First-principles data

| Formula | Space group | Case | Method | Result |
|---|---|---|---|---|
| orthorhombic Ge6N8Sr | Imm2 | (110) surface | r2SCAN meta-GGA | surface energy per unit area 1.49 J m⁻² |
| MnSb2O6 | P-31m | - | HSE06 hybrid DFT | frequency of the highest optical mode at Γ calculated with the HSE06 hybrid functional, neglecting LO–TO splitting 679 1/cm; IR intensity of the strongest mode (HSE06) 2287 km/mol per formula unit; total IR intensity per unit volume (HSE06) 53.22 km/mol per Å³; HSE06 intensity of the strongest IR band as a share of the total IR intensity 39 %; ν (strongest IR line, HSE06) 530 1/cm |